DFT results

hybrid DFT (HSE06) gives a (101)-oriented surface of tetragonal Mg$_5$Pd$_4$In$_4$ intermetallic in No. 87 (slab thickness = 9.9 Å) a DOS near E$_F$ (about ±0.2 eV) of 0.337 states/eV per atom.